compound	symmetry	system	method	result
Cu3Ru3Ir2 intermetallic	P-3m1, no. 164	-	GGA-PBEsol	formation energy per atom 0.11 eV/atom
CaPtCuGa2 intermetallic	I-4m2, no. 119	neutral Cu vacancy, 25-atom simulation cell, with respect to the elemental phases	GGA-PBEsol	formation enthalpy 0.26 eV